{"formula": "ilmenite-type ZnTiO3", "sg": "R-3", "xc": "HSE06 hybrid DFT", "CBM effective mass [m_0]": 2.75}
{"formula": "ZnMn2TiO6", "sg": "R3", "xc": "r2SCAN meta-GGA", "CBM effective mass [m_0]": 2.20}
{"formula": "HfTiO4", "sg": "P4/nmm", "case": "keeping the HfZrO4 lattice", "xc": "LAK", "CBM effective mass [m_0]": 1.75}
{"formula": "GeSc2Te4", "sg": "I-4", "xc": "revTPSS", "CBM effective mass [m_0]": 0.77}
{"formula": "AgAuPbO2", "sg": "C2/c", "xc": "DFT (PBEsol)", "CBM effective mass [m_0]": 0.41}
{"formula": "palmierite-type Ba3Nb2O8", "sg": "R-3m", "case": "+0.5% biaxial strain in the (0001) plane", "xc": "revTPSS", "CBM effective mass [m_0]": 0.43}
{"formula": "LiAgB2S4", "sg": "I-4", "case": "sheared by +3.38% between the [110] and [001] axes", "xc": "HSE06 hybrid DFT", "CBM effective mass [m_0]": 0.42}
{"formula": "Al7P2AsSb4", "sg": "R3m", "xc": "r2SCAN meta-GGA", "remark": "doubtful", "CBM effective mass [m_0]": 0.25}
{"formula": "Sr2Sc2O5", "sg": "P4/mmm", "xc": "MS2", "CBM effective mass [m_0]": 0.76}
{"formula": "Cs3KAg2Sb2", "sg": "Pm", "xc": "r2SCAN meta-GGA", "remark": "doubtful", "CBM effective mass [m_0]": 0.45}
{"formula": "C9H7N3", "sg": "P-1", "xc": "rVV10", "CBM effective mass [m_0]": 1.65}
{"formula": "Cu2MnHfS4", "sg": "I-42m", "xc": "HSE06 hybrid DFT", "remark": "doubtful: the result may have an error that comes from the set-up or the analysis", "CBM effective mass [m_0]": 0.61}
{"formula": "CaSe", "sg": "Pm-3m", "xc": "MS-B86bl", "CBM effective mass [m_0]": 0.47}
{"formula": "C6H9InF3NO", "sg": "P21/c", "xc": "HSE06+D3(BJ)", "remark": "doubtful", "CBM effective mass [m_0]": 8.78}
{"formula": "C10H6Se2", "sg": "P-1", "xc": "r2SCAN+D3(BJ)", "CBM effective mass [m_0]": 1.39}
{"formula": "In5Ga2P5As2", "sg": "Imm2", "xc": "r2SCAN meta-GGA", "CBM effective mass [m_0]": 0.07}
{"formula": "M'-type LuTaO4", "case": "-0.75% isotropic strain within the (010) plane", "xc": "r2SCAN meta-GGA", "CBM effective mass [m_0]": 1.94}
{"formula": "C10H12P2O4", "sg": "P-1", "xc": "r2SCAN+D3(BJ)", "CBM effective mass [m_0]": 1.55}
{"formula": "AlTe", "sg": "C2/m", "xc": "rev-vdW-DF2", "remark": "doubtful", "CBM effective mass [m_0]": 0.43}
{"formula": "Ag2MnWO6", "sg": "R3", "xc": "mBEEF", "CBM effective mass [m_0]": 2.80}
{"formula": "Zn6Hg2S6TeSe", "sg": "Imm2", "case": "-1.6% isotropic strain within the (001) plane", "xc": "r2SCAN meta-GGA", "CBM effective mass [m_0]": 0.14}
{"formula": "Nb2Se5", "sg": "Pmmn", "xc": "HSE06+D3(BJ)", "CBM effective mass [m_0]": 0.37}
{"formula": "Pb3Mg2Se5", "sg": "R-3m", "case": "keeping the Pb3Cd2Se5 lattice", "xc": "r2SCAN meta-GGA", "CBM effective mass [m_0]": 0.31}
{"formula": "C8H16N2O8S2", "sg": "P-1", "xc": "r2SCAN+D3(BJ)", "remark": "doubtful: the cell isn't fully relaxed", "CBM effective mass [m_0]": 4.10}